{"formula": "T-phase (P42/nmc) HfO2 (100) film with 8 layers of metal ions and vacuum on both sides", "case": "(a, b, c) = (3.6, 3.6, 5.2) Å for indexing, bare slab in a (1 × 2) simulation cell", "xc": "LDA on r2SCAN+rVV10 geometries", "remark": "not checked against measurements", "energy of the crystal that it was cut from relative to the bulk monoclinic (P21/c) phase [meV per cation]": 114.6}
{"formula": "free-standing ZrO2 slab (parent phase: polar orthorhombic Pca21, orientation: (001), cation layers: 6)", "case": "[001] polar axis, 1×2 in-plane cell, 3 OH⁻ per 53 Å² cell bound to the positive side, each balanced by one H⁺ bound to the negative side", "xc": "r2SCAN on r2SCAN+rVV10 geometries", "remark": "not checked against measurements", "energy of the crystal that it was cut from relative to the bulk monoclinic (P21/c) phase [meV per cation]": 50.0}
{"formula": "slab model of the antipolar orthorhombic Pbca Hf0.5Zr0.5O2 (201) surface (free-standing, 3 cation layers)", "case": "bare slab with cations ordered in alternating Hf and Zr planes, Miller indices for a 10.0 × 5.2 × 5.1 Å cell", "xc": "PBEsol on r2SCAN+rVV10 geometries", "remark": "not checked against measurements", "energy of the crystal that it was cut from relative to the bulk monoclinic (P21/c) phase [meV per cation]": 40.9}